ZB AlN containing 25% lanthanum (cation basis), fully relaxed Al36La12N48 supercell, one special quasi-random structure
functional: DFT-LDA
remark: the same calculation in HSE06 missed its lab check
calculated energy gap (counting any defect levels): 1.8 eV